Simulation summary

DFT (r2SCAN) gives MgO (magnesium oxide) a density ρ of 3.60 g/cm³, a formation energy with respect to competing phases of -1570 meV per atom and an atomization energy per atom of 5.25 eV/atom. When it is measured, the density is 3.58 g/cm³ (periclase, 298 K) and the cohesive energy is 1000 kJ/mol (not a direct heat of vaporisation).

DFT (r2SCAN) predicts that a (211) slab of Os3Ge3As4 [Im-3m, No. 229] (remark: on (211), next to Os) has a r2SCAN energy of H2 fragments coadsorbed on neighboring sites of -0.76 eV.

DFT (PBEsol) predicts that a (111) slab of La-Tm-Ru compound La2Tm3Ru2 [C2/c, No. 15] has a surface energy of 1.1 J m⁻².

DFT (r2SCAN) predicts that a (100) slab of Zr3As3Te [I-43m, No. 217] (remark: on (100), next to Zr) has an energy barrier for dissociating gaseous CO2 on the surface (r²SCAN) of 0.84 eV, a dissociation barrier of adsorbed CO2 (r2SCAN) of 1.16 eV, a r2SCAN TS energy for CO2 dissociation relative to the gas-phase molecule and clean surface of 0.84 eV and a r2SCAN energy of CO2 fragments coadsorbed on neighboring sites of 0.20 eV.

r2SCAN+rVV10 gives Mg3Al2Si3N8 [P21] a density ρ of 3.19 g/cm³, a formation energy with respect to competing phases of 69 meV per atom and an atomization energy per atom of 5.53 eV/atom.

r2SCAN+rVV10 gives KTbCl4 [P4/nbm] an electron DOS mass of 1.44 m₀, a m*_DOS,h of 8.83 m₀, a minimum interband spacing to the next-higher band over near-edge electron states of 0.49 eV, an electron effective mass in the lightest direction of 0.72 m₀, a m*_e along the heaviest axis of 2.18 m₀ and an energy separation between the CBM and the opposite-spin conduction band edge of 0.00 eV.

DFT (r2SCAN) gives Sc6GeTe5 [C2/m] a shear modulus μ of 38 GPa and a tensile modulus of 95 GPa.

hybrid DFT (HSE06) predicts that orthorhombic CaTa2O6 has a ΔE_f of -3.1 eV/atom.

DFT (LDA) gives SrNiRhGa2 [P4/nmm] a density ρ of 7.50 g/cm³, a formation energy with respect to competing phases of 34 meV per atom and an electronic DOS g(E_F) of 0.49 per eV per atom.

DFT (r2SCAN) gives Co5GaSb2 (cobalt gallium antimonide) [P6_3mc, No. 186] a net magnetic moment μ of 0.6 μB per atom.

r2SCAN+rVV10 predicts that Pb5La2S8 [C2/m] has a shear modulus μ of 29 GPa and a tensile modulus of 75 GPa.

DFT (r2SCAN) gives BaMg3Mo6O16 (barium magnesium molybdenum oxide) [R-3m, No. 166] a cell volume per atom of 13 A^3/atom.

band alignment in G0W0 (on r2SCAN's bands) predicts that a (100) slab of Li2MgB4C4 [C2/c, No. 15] has a quasiparticle ionisation energy (IE) from G_0W_0 of 2.71 eV and a depth of the G0W0 conduction band minimum below the vacuum level at the most stable surface of 0.74 eV.

a learned potential, on a structure that the potential relaxed and DFT didn't gives Na2ZnO2 (sodium zinc oxide) [P6_3/mmc, No. 194] a volume of the MLFF-optimized structure without DFT optimization of 16.87 A^3/atom, a ΔE_f with both energy and relaxation from an ML potential instead of DFT of -1.487 eV/atom and a MLIP energy above competing phases (MLIP-relaxed structure, no DFT relaxation) of 140 meV per atom. When Na2ZnO2 (phase not stated) is measured, the formation enthalpy is -188 kcal/mol, or -1.63 eV/atom (298 K).

HSE06 with spin-orbit coupling gives Zn2Be8PoTe9 [P1, No. 1] a calculated band gap E_g of 2.2 eV.

hybrid DFT (HSE06) gives CuAu-I GaAlAs2 a calculated band gap E_g of 1.9 eV.